Relaxed structures from a DFT study of randomly placed Pt atoms on Ir sites in Ir (Fm-3m); 5.8 per 100 lattice sites

They can include metastable forms, forms that only their symmetry keeps from distorting, and reference structures, such as a clean host or a free molecule. Many lattices were held, and may come from another functional. Learned potentials proposed many of the starting structures, and made any amorphous part.

A periodic cell (196 Ir and 12 Pt atoms), relaxed in PBEsol with the lattice free:
208
Lattice="3.8449 -9.595 9.5923 3.8393 -7.6872 -11.5195 13.4317 5.7531 0.0062" pbc="T T T"
Ir 5.761 -7.693 -9.605
Ir 7.67 -5.777 -9.61
Ir 11.517 -5.773 -9.603
Ir 9.623 -3.881 -9.621
Ir 13.44 -3.864 -9.58
Ir 17.268 -3.851 -9.593
Ir 15.362 -1.927 -9.585
Ir 5.76 -9.612 -7.683
Ir 9.582 -9.607 -7.69
Ir 3.84 -7.682 -7.684
Ir 7.669 -7.683 -7.693
Ir 11.525 -7.691 -7.691
Ir 5.742 -5.787 -7.674
Ir 9.609 -5.765 -7.691
Ir 13.431 -5.764 -7.679
Ir 17.268 -5.777 -7.676
Pt 7.664 -3.865 -7.669
Ir 11.525 -3.863 -7.68
Ir 15.362 -3.845 -7.67
Ir 13.427 -1.931 -7.679
Ir 15.355 -0.01 -7.671
Ir 5.763 -11.539 -5.778
Ir 9.593 -11.525 -5.752
Ir 7.679 -9.618 -5.774
Ir 5.76 -7.681 -5.777
Pt 9.602 -7.684 -5.755
Ir 13.436 -7.689 -5.765
Ir 17.275 -7.695 -5.76
Ir 3.849 -5.766 -5.772
Ir 11.533 -5.759 -5.753
Ir 15.352 -5.767 -5.756
Ir 13.434 -3.855 -5.758
Ir 17.261 -3.853 -5.771
Ir 15.35 -1.947 -5.767
Ir 13.425 -0.008 -5.764
Ir 11.518 -9.594 -5.748
Ir 7.664 -5.769 -5.74
Ir 9.611 -3.867 -5.731
Ir 5.746 -3.849 -5.746
Ir 7.665 -1.91 -5.734
Ir 11.528 -1.925 -5.741
Ir 17.283 -9.595 -3.857
Ir 7.676 -3.858 -3.853
Ir 5.743 -1.926 -3.853
Ir 9.609 -1.924 -3.854
Ir 9.597 -13.451 -3.846
Ir 7.695 -11.538 -3.845
Ir 11.506 -11.528 -3.83
Ir 15.361 -11.524 -3.835
Pt 5.759 -9.607 -3.844
Ir 9.588 -9.617 -3.828
Ir 13.444 -9.592 -3.831
Ir 3.842 -7.685 -3.843
Ir 7.678 -7.669 -3.83
Ir 11.534 -7.693 -3.821
Ir 15.361 -7.681 -3.838
Ir 19.194 -7.684 -3.835
Ir 5.747 -5.769 -3.833
Ir 13.439 -5.767 -3.837
Ir 17.262 -5.781 -3.841
Ir 9.599 -5.749 -3.825
Ir 3.849 -3.829 -3.847
Ir 11.517 -3.844 -3.84
Ir 15.36 -3.845 -3.831
Ir 13.419 -1.941 -3.839
Ir 7.671 0.002 -3.85
Ir 11.522 -0.002 -3.828
Pt 15.353 -0.009 -3.831
Ir 13.421 1.926 -3.835
Ir 9.598 -15.368 -1.928
Ir 11.518 -13.46 -1.933
Ir 15.351 -13.462 -1.924
Ir 7.681 -13.449 -1.923
Ir 5.765 -11.534 -1.913
Ir 9.584 -11.526 -1.946
Ir 13.458 -11.529 -1.935
Pt 17.284 -11.533 -1.923
Ir 7.691 -9.599 -1.907
Ir 11.516 -9.594 -1.936
Ir 15.353 -9.606 -1.933
Ir 19.213 -9.597 -1.923
Ir 5.767 -7.672 -1.913
Ir 9.596 -7.679 -1.925
Ir 13.423 -7.688 -1.937
Ir 17.29 -7.692 -1.933
Ir 3.866 -5.759 -1.918
Ir 7.68 -5.754 -1.915
Ir 11.517 -5.767 -1.919
Ir 15.356 -5.753 -1.933
Ir 5.748 -3.852 -1.918
Ir 9.61 -3.858 -1.919
Ir 17.264 -3.851 -1.905
Ir 1.926 -3.812 -1.921
Ir 13.428 -3.848 -1.92
Ir 15.353 -1.95 -1.917
Ir 3.845 -1.915 -1.918
Pt 7.678 -1.924 -1.918
Ir 11.51 -1.925 -1.917
Ir 5.745 0.01 -1.918
Ir 9.608 0.006 -1.915
Ir 13.409 -0.006 -1.916
Ir 11.51 1.912 -1.915
Ir 13.429 3.832 -1.916
Ir 7.686 -15.359 -0.007
Ir 9.578 -13.455 -0.02
Ir 7.686 -11.521 -0.004
Pt 11.511 -11.514 -0.024
Ir 15.356 -11.518 -0.003
Ir 5.755 -9.608 -0.005
Ir 9.582 -9.587 -0.005
Ir 13.442 -9.589 -0.01
Ir 17.292 -9.606 0.011
Ir 3.859 -7.695 -0.003
Ir 7.681 -7.684 0
Ir 11.523 -7.689 -0.002
Pt 15.355 -7.681 -0.004
Ir 19.191 -7.681 -0.002
Ir 5.753 -5.765 -0.005
Ir 9.604 -5.759 0
Ir 13.425 -5.753 -0.002
Ir 17.283 -5.757 0.003
Ir 7.68 -3.853 0.019
Ir 3.854 -3.826 0.004
Ir 11.522 -3.843 0.006
Ir 15.356 -3.841 -0.003
Ir 1.917 -1.928 -0.006
Ir 5.742 -1.923 0.01
Ir 9.613 -1.928 0.01
Ir 13.423 -1.939 0.002
Ir -0.001 -0.002 0.001
Ir 3.838 0.006 0.001
Ir 7.675 0.001 0.016
Ir 11.52 -0.006 0.003
Pt 15.35 -0.004 -0.001
Ir 5.761 1.922 -0.004
Ir 9.598 1.919 0.006
Ir 13.415 1.931 0.007
Ir 11.531 3.818 0.004
Ir 7.686 -13.439 1.911
Ir 5.763 -11.523 1.922
Ir 9.577 -11.509 1.93
Pt 13.455 -11.516 1.929
Ir 7.683 -9.604 1.917
Ir 11.5 -9.582 1.926
Ir 15.374 -9.603 1.935
Ir 5.765 -7.686 1.917
Ir 9.602 -7.681 1.918
Ir 13.427 -7.687 1.932
Ir 17.284 -7.691 1.93
Ir 3.849 -5.763 1.928
Ir 7.68 -5.775 1.896
Ir 11.522 -5.765 1.919
Ir 15.356 -5.746 1.932
Ir 1.918 -3.829 1.931
Ir 5.745 -3.841 1.907
Ir 9.612 -3.843 1.912
Ir 13.437 -3.844 1.924
Ir 17.278 -3.844 1.923
Ir 3.838 -1.921 1.914
Ir 7.676 -1.91 1.903
Ir 11.517 -1.923 1.918
Ir 15.355 -1.934 1.936
Ir 5.755 0 1.923
Ir 9.597 -0.002 1.923
Ir 13.423 -0.004 1.935
Ir 11.515 1.919 1.929
Ir 5.76 -13.424 3.818
Ir 7.688 -11.519 3.832
Ir 5.758 -9.6 3.84
Ir 9.594 -9.595 3.839
Ir 3.848 -7.677 3.836
Ir 7.677 -7.675 3.832
Ir 11.52 -7.685 3.833
Ir 15.358 -7.679 3.834
Ir 5.745 -5.775 3.831
Ir 9.613 -5.789 3.824
Ir 13.439 -5.76 3.838
Ir 17.277 -5.765 3.836
Ir 3.846 -3.843 3.838
Pt 7.675 -3.843 3.827
Ir 11.529 -3.842 3.826
Ir 15.36 -3.841 3.836
Ir 9.609 -1.893 3.824
Ir 13.435 -1.926 3.84
Ir 11.515 -0.003 3.836
Ir 15.353 -0.003 3.84
Ir 13.443 -9.58 3.86
Ir 5.766 -11.523 5.755
Ir 7.679 -9.596 5.757
Ir 5.765 -7.679 5.754
Ir 9.602 -7.675 5.754
Ir 13.438 -7.673 5.759
Ir 3.839 -5.761 5.756
Ir 7.664 -5.787 5.765
Ir 11.529 -5.769 5.757
Ir 15.362 -5.761 5.752
Pt 9.607 -3.841 5.767
Ir 13.434 -3.844 5.764
Ir 17.276 -3.842 5.765
Ir 11.529 -1.908 5.757
Ir 15.358 -1.928 5.758
Ir 5.762 -9.598 7.673
Ir 3.843 -7.679 7.672
Ir 7.681 -7.676 7.674
Ir 11.523 -7.693 7.674
Ir 9.601 -5.774 7.685
Ir 13.438 -5.778 7.662
Ir 15.368 -3.842 7.666

A periodic cell (196 Ir and 12 Pt atoms), relaxed in PBEsol with the lattice free:
208
Lattice="3.8365 -7.6782 -11.5199 -11.5164 3.8363 -7.6804 7.6801 11.5189 -3.8388" pbc="T T T"
Ir 0.001 7.665 -23.023
Ir -1.904 3.829 -21.123
Ir 0.002 5.763 -21.126
Ir -5.744 -1.938 -19.17
Ir -3.828 0.009 -19.188
Ir -1.901 1.893 -19.21
Pt -3.851 3.84 -19.199
Ir 0.011 3.841 -19.211
Ir 5.742 5.745 -19.195
Ir -1.905 5.783 -19.218
Ir 1.919 5.76 -19.203
Ir 0.001 7.667 -19.21
Ir -5.756 -3.838 -17.28
Ir -7.676 -1.921 -17.279
Ir -3.844 -1.928 -17.279
Ir -5.757 0.001 -17.286
Ir -1.92 0.005 -17.278
Ir -3.85 1.89 -17.259
Ir 0.015 1.904 -17.278
Ir 3.832 1.917 -17.295
Pt -1.907 3.838 -17.268
Ir 1.912 3.834 -17.28
Ir 5.739 3.87 -17.291
Ir -3.849 5.79 -17.26
Ir 0.012 5.777 -17.28
Ir 3.835 5.757 -17.277
Ir -1.931 7.659 -17.278
Ir 1.935 7.658 -17.278
Pt -0.001 9.599 -17.28
Ir -3.833 -3.84 -15.359
Pt -0.003 -3.835 -15.361
Ir -5.748 -1.927 -15.369
Ir -1.936 -1.909 -15.36
Ir 1.925 -1.9 -15.365
Ir -7.679 0.011 -15.375
Ir -3.833 -0.006 -15.36
Ir -0.003 -0.005 -15.359
Ir -5.757 1.911 -15.356
Ir 1.921 1.92 -15.36
Pt 5.744 1.922 -15.352
Ir -3.854 3.838 -15.352
Ir 3.823 3.851 -15.356
Ir 1.925 5.757 -15.356
Ir 5.761 5.758 -15.354
Ir -3.841 7.675 -15.358
Ir 3.846 7.677 -15.361
Ir 3.822 -0.014 -15.349
Ir -1.92 1.907 -15.34
Ir 0.013 3.838 -15.344
Ir 7.692 3.865 -15.348
Ir -1.917 5.771 -15.34
Ir 0.004 7.662 -15.343
Ir -1.931 9.596 -15.347
Ir 1.937 9.595 -15.347
Ir 3.824 -1.925 -13.455
Ir 7.688 1.935 -13.45
Ir 0.004 -5.779 -13.424
Ir -1.934 -3.84 -13.427
Ir 1.92 -3.831 -13.429
Ir -3.851 -1.918 -13.44
Ir -0.003 -1.911 -13.424
Ir -5.747 0.012 -13.441
Ir -1.919 0.002 -13.44
Ir 1.906 -0.003 -13.449
Ir 5.754 -0.013 -13.449
Ir -7.664 1.896 -13.431
Ir -3.845 1.917 -13.432
Ir 0.001 1.917 -13.44
Ir 3.823 1.936 -13.438
Ir -5.76 3.838 -13.444
Ir -1.927 3.84 -13.445
Ir 1.909 3.842 -13.442
Ir 9.599 3.841 -13.434
Ir 5.753 3.857 -13.425
Ir -3.84 5.76 -13.436
Ir 0.004 5.764 -13.438
Ir 3.837 5.762 -13.436
Ir 7.683 5.76 -13.441
Ir -5.746 7.664 -13.435
Ir -1.92 7.676 -13.439
Ir 1.922 7.68 -13.439
Ir 5.754 7.681 -13.437
Ir -3.841 9.598 -13.447
Ir 0.003 9.602 -13.444
Ir -1.933 11.506 -13.438
Ir 1.903 -5.758 -11.499
Ir -0.005 -3.834 -11.525
Ir 3.817 -3.82 -11.491
Ir -1.923 -1.917 -11.524
Ir 1.903 -1.929 -11.518
Ir 5.759 -1.93 -11.513
Ir -7.674 -0.007 -11.521
Ir -3.834 -0.002 -11.518
Ir 0.001 -0.003 -11.522
Pt 3.839 0.001 -11.507
Ir -9.61 1.907 -11.52
Ir -5.741 1.918 -11.531
Ir -1.919 1.922 -11.519
Ir 1.91 1.934 -11.524
Ir 5.755 1.949 -11.526
Ir -7.659 3.846 -11.525
Ir -3.834 3.84 -11.519
Ir 0.002 3.838 -11.521
Ir 3.838 3.839 -11.518
Ir 7.671 3.829 -11.519
Ir -5.749 5.759 -11.516
Ir -1.909 5.753 -11.518
Ir 1.923 5.755 -11.517
Ir 5.759 5.759 -11.525
Ir 9.577 5.758 -11.526
Ir -3.835 7.68 -11.517
Ir -0.003 7.68 -11.518
Ir 3.838 7.678 -11.521
Ir 7.677 7.68 -11.523
Ir -5.736 9.6 -11.511
Ir -1.915 9.595 -11.523
Ir 1.921 9.595 -11.521
Ir -3.835 11.519 -11.513
Ir -0.001 11.502 -11.504
Ir -1.927 13.435 -11.505
Ir 1.914 -3.836 -9.594
Ir -3.846 -1.916 -9.603
Ir -0.008 -1.923 -9.6
Ir 3.835 -1.941 -9.585
Ir -5.745 -0.012 -9.599
Ir -1.917 0.001 -9.597
Ir 1.901 0.001 -9.582
Ir 5.763 0.001 -9.57
Pt -7.676 1.915 -9.599
Ir -3.844 1.924 -9.602
Ir -0.001 1.916 -9.605
Ir 3.837 1.94 -9.583
Ir -9.597 3.838 -9.6
Ir -1.919 3.838 -9.601
Ir 1.912 3.838 -9.593
Ir 5.762 3.842 -9.598
Ir -5.748 3.854 -9.602
Ir -7.665 5.741 -9.602
Ir -3.836 5.755 -9.604
Ir 0.004 5.759 -9.6
Ir 3.841 5.766 -9.593
Ir 7.682 5.761 -9.596
Ir -5.757 7.677 -9.596
Ir -1.92 7.672 -9.6
Ir 1.914 7.681 -9.606
Ir 5.76 7.678 -9.606
Ir -7.659 9.597 -9.618
Ir -3.83 9.589 -9.599
Ir 0.004 9.605 -9.603
Ir 3.837 9.594 -9.592
Ir -1.919 11.515 -9.594
Ir 1.921 11.517 -9.604
Ir 0.002 13.434 -9.604
Ir -1.923 -1.922 -7.682
Ir 1.912 -1.931 -7.689
Ir -3.837 -0.002 -7.675
Ir -0.014 -0.001 -7.701
Ir 3.855 -0.003 -7.706
Ir -5.74 1.917 -7.666
Ir -1.922 1.918 -7.683
Ir 1.916 1.932 -7.695
Ir 5.754 1.921 -7.674
Ir -7.669 3.848 -7.667
Ir -3.837 3.837 -7.674
Ir -0.004 3.838 -7.682
Ir 3.838 3.823 -7.696
Ir -5.76 5.762 -7.676
Ir -1.923 5.761 -7.683
Ir 1.904 5.761 -7.695
Ir 5.772 5.76 -7.696
Ir -3.839 7.673 -7.68
Ir -0.004 7.676 -7.687
Ir 3.839 7.678 -7.711
Ir 7.68 7.677 -7.682
Ir -1.913 9.6 -7.681
Ir 1.903 9.596 -7.689
Ir 5.769 9.596 -7.695
Ir 0.001 11.523 -7.679
Ir 3.837 11.534 -7.695
Ir 1.905 -3.822 -5.762
Ir -1.908 -0.003 -5.769
Pt 1.926 -0.001 -5.769
Ir -3.842 1.9 -5.772
Ir -0.012 1.936 -5.757
Ir -5.77 3.836 -5.77
Ir -1.9 3.84 -5.776
Ir 1.909 3.819 -5.756
Ir -3.837 5.768 -5.777
Ir 0.004 5.761 -5.763
Pt 3.841 5.76 -5.769
Ir -1.919 7.683 -5.763
Ir 1.897 7.666 -5.775
Ir 5.785 7.677 -5.759
Pt 3.849 9.595 -5.772
Ir 7.677 9.599 -5.759
Ir 5.762 11.516 -5.764
Ir -0.014 -1.936 -5.749
Ir 3.852 1.937 -5.75
Ir -1.927 1.906 -3.857
Ir 1.932 1.913 -3.856
Ir -0.022 3.856 -3.867
Ir -0.017 -0.009 -3.841
Ir 3.857 3.833 -3.835
Ir 1.909 5.774 -3.845
Ir 3.853 7.664 -3.806
Ir 5.77 9.597 -3.826
Pt -0.009 1.909 -1.915
Pt 1.926 3.839 -1.923

A periodic cell (196 Ir and 12 Pt atoms), relaxed in PBEsol with the lattice free:
208
Lattice="0.0022 11.5158 -7.6776 -0.0001 -7.6766 -11.5154 -15.3635 -0.0022 0.0013" pbc="T T T"
Ir -11.51 1.916 -17.289
Ir -7.681 1.914 -17.273
Ir -3.838 1.921 -17.274
Ir -0.012 1.917 -17.285
Ir -13.441 3.849 -17.285
Ir -9.603 3.827 -17.267
Ir -5.759 3.823 -17.283
Ir -1.917 3.823 -17.262
Ir -1.901 -1.904 -15.35
Ir -11.523 0.004 -15.353
Ir -7.661 0.026 -15.365
Ir -3.838 -0.005 -15.353
Ir -0.017 -0.013 -15.354
Pt -13.447 1.915 -15.356
Ir -9.603 1.917 -15.363
Ir -5.759 1.923 -15.359
Ir -1.917 1.927 -15.358
Ir -13.444 5.752 -15.359
Ir -9.6 5.755 -15.364
Pt -5.755 5.756 -15.355
Ir -1.917 5.759 -15.359
Ir -7.694 3.826 -15.348
Ir -3.829 3.821 -15.348
Ir -11.508 3.853 -15.344
Ir -0.01 3.85 -15.345
Ir -7.678 1.898 -13.45
Ir -9.6 3.841 -13.459
Ir -11.521 5.778 -13.452
Ir -9.617 -3.854 -13.432
Ir -5.757 -3.852 -13.423
Ir -13.445 -3.843 -13.432
Ir -1.905 -3.83 -13.432
Ir -11.533 -1.926 -13.423
Pt -7.671 -1.921 -13.425
Ir -3.842 -1.906 -13.42
Ir 0.001 -1.918 -13.436
Ir -13.446 -0.016 -13.422
Ir -9.613 0.024 -13.423
Ir -5.743 0.014 -13.429
Ir -1.918 0.001 -13.433
Ir -11.512 1.904 -13.437
Ir -3.837 1.914 -13.436
Ir -0.014 1.917 -13.421
Ir -5.747 3.825 -13.424
Ir -1.926 3.842 -13.428
Ir -13.452 3.851 -13.431
Ir -7.69 5.778 -13.439
Ir -3.827 5.763 -13.427
Ir 0.002 5.763 -13.439
Ir -9.616 7.671 -13.431
Ir -5.745 7.679 -13.42
Ir -13.443 -5.764 -11.509
Pt -9.605 -5.763 -11.515
Ir -5.763 -5.76 -11.503
Pt -1.917 -5.752 -11.503
Ir -15.353 -3.826 -11.514
Ir -11.537 -3.828 -11.511
Ir -7.667 -3.842 -11.506
Ir -3.848 -3.83 -11.519
Ir -13.434 -1.919 -11.516
Ir -9.616 -1.93 -11.508
Ir -5.749 -1.924 -11.492
Ir -1.919 -1.92 -11.51
Ir -15.36 -0.003 -11.513
Ir -11.524 0.005 -11.515
Ir -7.683 0.016 -11.501
Ir -3.839 -0.004 -11.517
Ir -13.458 1.907 -11.52
Ir -9.608 1.891 -11.521
Ir -5.743 1.899 -11.531
Ir -1.913 1.922 -11.517
Ir -15.357 3.839 -11.514
Pt -11.52 3.84 -11.512
Pt -7.693 3.835 -11.52
Ir -3.828 3.84 -11.526
Ir -13.456 5.764 -11.517
Ir -9.598 5.781 -11.515
Ir -5.744 5.782 -11.533
Ir -1.92 5.756 -11.518
Ir -15.356 7.67 -11.516
Ir -11.52 7.664 -11.513
Ir -7.684 7.656 -11.501
Ir -3.84 7.674 -11.513
Ir -15.351 -5.758 -9.58
Ir -11.537 -5.758 -9.584
Ir -7.681 -5.753 -9.595
Ir -3.838 -5.758 -9.593
Ir -13.448 -3.835 -9.597
Ir -9.603 -3.826 -9.588
Ir -5.757 -3.825 -9.604
Ir -1.917 -3.822 -9.582
Ir -15.361 -1.916 -9.595
Ir -11.515 -1.92 -9.591
Ir -7.68 -1.92 -9.591
Ir -3.847 -1.914 -9.592
Ir -13.445 0 -9.593
Ir -9.602 0 -9.595
Ir -5.758 0.013 -9.596
Ir -1.919 0.004 -9.596
Ir -11.527 1.903 -9.581
Ir -7.698 1.882 -9.584
Ir -3.82 1.904 -9.6
Ir 0.001 1.919 -9.596
Ir -13.46 3.839 -9.578
Ir -9.597 3.834 -9.571
Pt -5.747 3.838 -9.587
Ir -1.924 3.84 -9.597
Ir -11.523 5.772 -9.583
Ir -7.691 5.791 -9.582
Ir -3.825 5.77 -9.591
Ir 0 5.759 -9.596
Ir -13.446 7.674 -9.599
Ir -9.599 7.675 -9.592
Ir -5.754 7.676 -9.59
Ir -1.92 7.679 -9.595
Ir -15.35 9.576 -9.6
Ir -11.519 9.591 -9.604
Ir -7.682 9.595 -9.603
Ir -3.852 9.579 -9.598
Ir -15.36 -3.837 -7.673
Ir -11.527 -3.841 -7.671
Ir -7.698 -3.841 -7.684
Ir -3.823 -3.827 -7.674
Ir -13.442 -1.92 -7.678
Ir -9.614 -1.925 -7.692
Ir -5.748 -1.925 -7.685
Ir -1.923 -1.926 -7.684
Ir -11.526 -0.001 -7.676
Ir -7.679 0.016 -7.687
Ir -3.836 0.005 -7.674
Ir -0.001 -0.004 -7.677
Ir -13.445 1.918 -7.677
Ir -9.605 1.919 -7.671
Ir -5.757 1.905 -7.664
Ir -1.915 1.917 -7.679
Ir -11.521 3.835 -7.69
Ir -7.693 3.836 -7.678
Ir -3.823 3.839 -7.659
Ir 0.001 3.839 -7.679
Ir -13.439 5.759 -7.666
Ir -9.603 5.758 -7.668
Ir -5.763 5.77 -7.66
Ir -1.918 5.755 -7.672
Ir -11.525 7.675 -7.682
Ir -7.679 7.679 -7.679
Ir -3.839 7.675 -7.673
Ir 0.002 7.678 -7.679
Ir -13.438 9.6 -7.675
Ir -9.604 9.599 -7.672
Ir -5.762 9.606 -7.674
Ir -1.917 9.588 -7.666
Ir -15.335 11.498 -7.669
Ir -11.536 11.5 -7.682
Ir -7.667 11.5 -7.676
Ir -3.865 11.505 -7.671
Ir -13.445 -3.835 -5.757
Ir -1.917 -3.83 -5.752
Ir -15.36 -1.92 -5.754
Ir -11.52 -1.916 -5.757
Pt -7.684 -1.915 -5.759
Ir -3.844 -1.918 -5.756
Ir -13.447 -0.003 -5.757
Ir -9.617 0.008 -5.759
Ir -5.744 0.014 -5.759
Ir -1.917 -0.004 -5.755
Ir -15.359 1.917 -5.757
Ir -11.522 1.914 -5.756
Ir -7.683 1.912 -5.751
Ir -3.841 1.903 -5.769
Ir -13.439 3.832 -5.761
Ir -9.599 3.821 -5.776
Ir -5.775 3.836 -5.785
Ir -1.908 3.829 -5.775
Ir -11.536 5.757 -5.769
Ir -7.667 5.762 -5.763
Ir -3.841 5.774 -5.767
Ir 0.002 5.76 -5.759
Ir -13.445 7.662 -5.773
Ir -9.601 7.684 -5.772
Ir -5.755 7.676 -5.763
Ir -1.92 7.678 -5.762
Ir -1.919 -1.94 -3.853
Ir -15.35 0.004 -3.852
Ir -3.851 0.009 -3.852
Ir -7.663 3.815 -3.856
Ir -13.441 -1.922 -3.84
Ir -9.616 -1.913 -3.823
Ir -5.751 -1.924 -3.833
Ir -11.524 -0.002 -3.837
Ir -7.683 0.012 -3.822
Ir -13.437 1.924 -3.835
Ir -9.605 1.925 -3.834
Ir -5.777 1.91 -3.835
Ir -1.905 1.922 -3.846
Ir -11.537 3.824 -3.845
Pt -3.837 3.846 -3.843
Ir -0.004 3.842 -3.844
Ir -13.437 5.76 -3.84
Pt -9.612 5.753 -3.847
Ir -5.764 5.773 -3.848
Ir -13.446 -0.001 -1.923
Ir -9.604 -0.018 -1.93
Ir -5.758 -0.009 -1.923
Pt -1.921 -0.012 -1.933
Ir -15.338 1.93 -1.928
Ir -11.53 1.918 -1.929
Ir -7.67 1.917 -1.933
Ir -3.868 1.922 -1.92
